Calculated properties

Ba2ZnBiSb in Ima2, -1.2% biaxial strain in the (100) plane by PBE → longest distance from Bi to its first shell of neighbours 2.876 Å, strain normal to the (100) plane 0.565 %